LiNiSi2 in Cmcm by PBEsol => DOS within ~0.2 eV of E_F 0.396 states/eV per atom
Sc2TaNbO8 in P2 by r²SCAN => lattice parameter a 4.821 Å, cell parameter along the b axis 5.699 Å, unit-cell parameter c 5.114 Å, density 5.812 g/cm3, average distance from each atom to its closest neighbor 1.951 Å, β (conventional cell) 91.29 deg